{"formula": "Hf2CrN3", "sg": "C2/c", "xc": "DFT-LDA", "remark": "doubtful: it includes the strain energy of another functional's geometry", "formation energy [eV/atom]": -1.61}
{"formula": "Hg6STe5", "sg": "Cm", "xc": "PW91", "remark": "doubtful: it includes the strain energy of another functional's geometry", "formation energy [eV/atom]": -0.12}
{"formula": "PdNiSi", "sg": "Amm2", "xc": "DFT (PBE)", "remark": "doubtful: it includes the strain energy of another functional's geometry", "formation energy [eV/atom]": -0.55}
{"formula": "SnHgSe2", "sg": "P-6m2", "xc": "rev-vdW-DF2", "remark": "doubtful: it includes the strain energy of another functional's geometry", "formation energy [eV/atom]": -0.08}